Calculated properties

Calculations on Sn2CuBa (Cmmm, No. 65) with r2SCAN meta-GGA yield a formation energy of -0.5 eV per atom.

Calculations on KSb4F13 (I-4, No. 82) with r2SCAN meta-GGA yield a formation energy of -2.6 eV per atom.

Calculations on ordered Ba0.5Sr0.5Zn5 (Pmmm, No. 47) with r2SCAN meta-GGA yield a formation energy of -0.2 eV per atom.

Calculations on MnLiKSe2 (I-4m2, No. 119) with r2SCAN meta-GGA yield a formation energy of -1.3 eV per atom.

Calculations on Ti3Ac4LiO12 (P-1, No. 2) with r2SCAN+U yield a formation energy of -3.6 eV per atom.

With r2SCAN+rVV10, we obtain for CaBi2O7B2 (Pnma, No. 62) a formation energy of -2.3 eV per atom.

With r2SCAN meta-GGA, we obtain for CaAu2Al5 (Immm) a formation energy of -0.5 eV per atom.

With r2SCAN meta-GGA, we obtain for Pd9Sc2Sr (R-3m, No. 166) a formation energy of -0.6 eV per atom.